Simulation summary

When AgCdPO4 (I-4) (on the lattice of NaCdPO4) is calculated with PBEsol, the lowest optical phonon at the zone centre (negative if imaginary) is 53.49 cm⁻¹, the mean electronic relative permittivity is 3.273, the long-wavelength refractive index (mean over directions) is 1.809 and the birefringence (extraordinary less ordinary index) is -0.027. We ran PET-MAD-S 1.6 (machine-learned potential) on Cu5Sb (C2/m) and found that its lowest optical phonon at the zone centre (negative if imaginary) is 73.72 cm⁻¹. When AlNi4Ru2Ge5 (I4/mmm, #139) is calculated with PET-OMat-S (machine-learned potential), the lowest optical phonon at the zone centre (negative if imaginary) is -42.14 cm⁻¹. When Ba3Sc2Cu2O5Te2 (I4/mmm) is calculated with HISS, the lowest optical phonon at the zone centre (negative if imaginary) is 34.94 cm⁻¹. We ran MACE-MPA-0+D3(BJ) (machine-learned potential) on BiLaO2S (I4mm, #107) and found that its lowest optical phonon at the zone centre (negative if imaginary) is 66.35 cm⁻¹. When CdPb4Se2Te3 (R3m, #160) is calculated with PBEsol, the lowest optical phonon at the zone centre (negative if imaginary) is 32.85 cm⁻¹, the mean lattice thermal conductivity at 300 K is 0.981 W/(m K) and the mean lattice thermal conductivity at 300 K with a single isotope of each element is 0.982 W/(m K). When body-centered cubic SF6 (P = 4 GPa) is calculated with rVV10, the lowest optical phonon at the zone centre (negative if imaginary) is -84.76 cm⁻¹. We ran SevenNet-0 (machine-learned potential) on Pd5FeV2 (I4/mmm, #139) (lattice fixed to that of Co2FePd5) and found that its lowest optical phonon at the zone centre (negative if imaginary) is -95.54 cm⁻¹. We ran PBEsol on Zn2Li2RbCsO4 (C222, #21) (+1% strain applied along the [001] axis) and found that its lowest optical phonon at the zone centre (negative if imaginary) is 44.03 cm⁻¹, its mean electronic relative permittivity is 3.778 and its long-wavelength refractive index (mean over directions) is 1.944. When Ti2BaKO6 (Fm-3m, #225) is calculated with PBEsol, the lowest optical phonon at the zone centre (negative if imaginary) is -111.7 cm⁻¹. We ran PBEsol on ZrTi2TaN4 (P2/m) and found that its lowest optical phonon at the zone centre (negative if imaginary) is 125.9 cm⁻¹. When NiMgO2 (I41/amd, #141) ((001) biaxial strain, ε∥ = +2%, ε⊥ = 0) is calculated with PBEsol (remark: not the ground state), the lowest optical phonon at the zone centre (negative if imaginary) is 178.6 cm⁻¹. When Nb10ReNi (I4/mmm) is calculated with PBEsol, the lowest optical phonon at the zone centre (negative if imaginary) is 71.78 cm⁻¹. We ran HSE06 on CoB (Cmcm, #63) (shear strain of +1.12% between the [010] and [100] directions) and found that its lowest optical phonon at the zone centre (negative if imaginary) is 161.6 cm⁻¹. When B2NP (P3m1, #156) ((10-10) in-plane biaxial strain of +3%) is calculated with GFN1-xTB (tight binding), the lowest optical phonon at the zone centre (negative if imaginary) is 273.1 cm⁻¹. We ran PBEsol on MnEuSbF (Pmmn, #59) (P = 1.5 GPa) and found that its lowest optical phonon at the zone centre (negative if imaginary) is 59.39 cm⁻¹. When PtBa4P (P2/m, #10) ((010) in-plane biaxial strain of -1%) is calculated with r2SCAN, the lowest optical phonon at the zone centre (negative if imaginary) is 46.85 cm⁻¹. When CaSrNI (P-6m2, #187) is calculated with r2SCAN, the lowest optical phonon at the zone centre (negative if imaginary) is 49.07 cm⁻¹, the mean lattice thermal conductivity at 300 K is 2.972 W/(m K), the lattice thermal conductivity across the c axis at 300 K is 3.376 W/(m K), the lattice thermal conductivity along the c axis at 300 K is 2.162 W/(m K) and the mean lattice thermal conductivity at 300 K with a single isotope of each element is 2.976 W/(m K). When Zn3Cu2 (P-3m1, #164) is calculated with PBEsol, the lowest optical phonon at the zone centre (negative if imaginary) is 82.00 cm⁻¹, the resistivity from phonons at 300 K (in the basal plane) is 10.56 μΩ cm, the resistivity from phonons at 300 K (along c) is 11.03 μΩ cm, the electron-phonon coupling constant λ is 0.689 and the electrons' mean free path at 300 K is 7.796 nm. Experiment gives Cu0.4Zn0.6 (alloy, γ, I-43m) a resistivity of 12 μΩ cm (298 K, approximate, read from composition curve). We ran PBEsol on Ta3CN2 (Amm2, #38) and found that its lowest optical phonon at the zone centre (negative if imaginary) is 130.4 cm⁻¹. We ran r2SCAN on Sr4Br3Cl5 (Pm, #6) and found that its lowest optical phonon at the zone centre (negative if imaginary) is 30.91 cm⁻¹, its mean electronic relative permittivity is 2.759 and its long-wavelength refractive index (mean over directions) is 1.661. We ran MACE-MPA-0 (machine-learned potential) on Pb3Sn2ZnTe6 (C2/m) and found that its lowest optical phonon at the zone centre (negative if imaginary) is -73.22 cm⁻¹. We ran PBEsol on LiNbO2 (P63/mmc) (+2% uniaxial strain along [11-20]) and found that its lowest optical phonon at the zone centre (negative if imaginary) is 67.04 cm⁻¹. We ran PBEsol on MnRhPtGa (F-43m) and found that its lowest optical phonon at the zone centre (negative if imaginary) is 136.6 cm⁻¹.